DFT results

We ran rev-vdW-DF2 on COOH on the (111) face of rhodium precovered by N,N′-dimethylacetamidinate at 2.5 per nm² (1.57 nm² cell, Me-amd: N,N'-dimethylacetamidinate) and found that its net Bader charge on the adsorbate is -0.35 e, its work function change on adsorption is 0.14 eV and its highest harmonic wavenumber of the adsorbate is 3089 cm-1.